* rhombohedral InGaO₃ in R3̄, #148, (0001) surface, 18.8 Å film: DFT (PBEsol) calculated lowest direct band-gap energy E_dir 1.718 eV; vs expt.: bulk InGaO3 (β-Ga2O3 type, C2/m): band gap 3.3 eV (approximate)
* half-Heusler TiCoSb in F-43m, (110) surface, 12.5 Å film: LAK calculated lowest direct band-gap energy E_dir 0.430 eV